r²SCAN+rVV10//rev-vdW-DF2 run on reaction Ru(dmbd)(CO)3* + O* → Ru(dmbd)(CO)2* + CO2* on Ru(10-15) precovered with 5.9 O per nm², 1.69 nm² cell, dmbd: 2,3-dimethylbutadiene (remark: the same calculation in rev-vdW-DF2 missed its lab check on clean surfaces' barriers; the layer rearranges into a higher form than its reference, and a lower one may exist; the search may have missed a lower arrangement of the layer) finished: activation barrier from the separately adsorbed reactants = 1.13 eV
r²SCAN+rVV10//rev-vdW-DF2 run on Langmuir–Hinshelwood step cyclo[C(O)CCH2CHCCCH2CH2](a) + O(a) → cyclo[C(O)CCHCHCCCH2CH2](a) + OH(a) over Ir(100) (remark: the same calculation in rev-vdW-DF2 missed its lab check) finished: activation barrier from the separately adsorbed reactants = 1.34 eV
optB88-vdW//rev-vdW-DF2 run on reaction Rh(MeCp)(chd)* + O* → Rh(cyclo[C(CH2)CHCHCHCH])(chd)* + OH* on Rh(211) precovered with 7.9 O per nm², 1.78 nm² cell, chd: 1,3-cyclohexadiene (remark: the same calculation in rev-vdW-DF2 missed its lab check on clean surfaces' barriers; the layer rearranges into a higher form than its reference, and a lower one may exist; an adsorbate's ring lies on the surface, and has nearly left its metal) finished: activation barrier from the separately adsorbed reactants = 0.84 eV